Computed values

compound & symmetry & method & result \\
\hline
ZnSiN$_{2}$ (zinc silicon nitride) & R3m & MACE-MPA-0 (machine-learned potential) & polycrystalline shear modulus in the Voigt-Reuss-Hill approximation 86.74 GPa; Hill Young's modulus E$_{H}$ 221.0 GPa; elastic tensor component C$_{11}$ 294.4 GPa; elastic tensor component C$_{12}$ 105.5 GPa; elastic tensor component C$_{13}$ 75.38 GPa; elastic tensor component C$_{33}$ 367.9 GPa \\
intermetallic MgNi$_{2}$Cu$_{3}$ & P6/mmm & HSE06 hybrid DFT & polycrystalline shear modulus in the Voigt-Reuss-Hill approximation 56.77 GPa; Hill Young's modulus E$_{H}$ 146.7 GPa; elastic tensor component C$_{11}$ 187.8 GPa; elastic tensor component C$_{12}$ 83.15 GPa; elastic tensor component C$_{13}$ 70.15 GPa; elastic tensor component C$_{33}$ 241.8 GPa \\
Ga$_{2}$AlB$_{2}$N$_{5}$ & R3m & PET-OMat-S (machine-learned potential) & polycrystalline shear modulus in the Voigt-Reuss-Hill approximation 100.8 GPa; Hill Young's modulus E$_{H}$ 262.1 GPa; elastic tensor component C$_{11}$ 320.1 GPa; elastic tensor component C$_{12}$ 197.6 GPa; elastic tensor component C$_{13}$ 92.01 GPa; elastic tensor component C$_{33}$ 583.5 GPa \\
B$_{7}$N$_{4}$P$_{3}$ & I-4m2 & DFT (PBEsol) & polycrystalline shear modulus in the Voigt-Reuss-Hill approximation 228.6 GPa; Hill Young's modulus E$_{H}$ 528.0 GPa; elastic tensor component C$_{11}$ 565.4 GPa; elastic tensor component C$_{12}$ 57.99 GPa; elastic tensor component C$_{13}$ 133.4 GPa \\